monoclinic ordered Rb₀.₅Na₀.₅AsO₃ (space group C2/c, no. 15)
functional: r2SCAN shifted to the HSE06 gap
threshold energy for direct absorption of 1 per micrometer: 5.49 eV
calculated blueshift of the absorption onset from the bandgap: 0.51 eV
threshold energy for direct absorption of 10 per micrometer: 6.17 eV
α at 589 nm (direct transitions only): 0.00 per μm
maximum theoretical PV efficiency for a 0.5-micrometer-thick absorber (direct absorption only): 0.0 %

tetragonal BiAu₂Mg (space group P4/mmm, no. 123)
functional: r2SCAN meta-GGA
imaginary dielectric function ε_2 (interband only) at 3 eV: 15
imaginary dielectric function ε_2 (interband only) at 5 eV: 4.3

orthorhombic InCaSb (space group Cmcm, no. 63)
functional: r2SCAN+rVV10
V/N: 31 A^3/atom

tetragonal PdRh₃La₂Ge₄ (space group P4̄m2, no. 115)
functional: r2SCAN meta-GGA
bare Drude plasma energy: 3.93 eV
lowest principal unscreened plasma frequency: 2.49 eV
energy of the lowest-lying plasmon: 12.80 eV
plasmonic quality factor −ε_1/ε_2 at 633 nm: 0.31
solar energy absorption of an opaque layer: 41 %
T_vis of a 10 nm film: 40 %

orthorhombic MgLi₂Br₄ (space group Cmmm, no. 65)
functional: r2SCAN meta-GGA
elastic stiffness C44: 16.3 GPa
elastic stiffness C55: 10.5 GPa
elastic stiffness C66: 15.6 GPa

CuAu4Ga2 (space group R-3m)
functional: r2SCAN meta-GGA
ΔH_f: -0.1 eV per atom

tetragonal UBaK₂F₈ (space group I4̄m2, no. 119)
functional: r2SCAN+U shifted to the HSE06 gap
static index of refraction (electronic only): 1.49
ε_∞: 2.22
refractive index at 589 nm: 1.50
optical birefringence (λ → ∞): 0.011
Δn(589 nm): 0.012
Abbe no.: 79

CaAgAl6 (space group P4/mmm)
functional: r2SCAN meta-GGA
V_zz at the Ca nucleus: 0.99 ×10²¹ V/m²
asymmetry parameter of the electric field gradient at Ca: 0.00
unsigned quadrupole coupling constant (QCC) of Ca: 0.980 MHz
frequency of the uppermost Ca NQR line: 0.210 MHz
V_zz at the Ag nucleus: -1.10 ×10²¹ V/m²
asymmetry parameter of the electric field gradient at Ag: 0.00